Simulation summary

formula & system & theory & remark & log10 of the net turnover frequency in s⁻¹ at 150 °C, neglecting competing reactions & log10 of the net turnover frequency in s⁻¹ at 250 °C, neglecting competing reactions & log10 of the net turnover frequency in s⁻¹ at 350 °C, neglecting competing reactions \\
\hline
methylated amorphous SiO2 as a model for SiOCH, with 2.8 Si–CH3 nm⁻² and 1.4 OH nm⁻² & reaction O-H* + Ir(MeCp)(chd) → O-Ir(chd)* + MeCpH (Ir(MeCp)(chd) = (1,3-cyclohexadiene)(methylcyclopentadienyl)iridium) at a full inhibitor layer of (dimethylamino)trimethylsilane (bound by SiMe3(NMe2) + H* → SiC3H9* + C2H7N; 0.7 per nm²), 1.45 nm² periodic slab, gas held at 10 Pa & transition-state theory on ωB97M-V//r²SCAN+rVV10 & not checked against measurements; one patch of a glass that a learned potential made; the slab may have a lower form; with estimated vibrations & -18.1 & -14.6 & -12.4 \\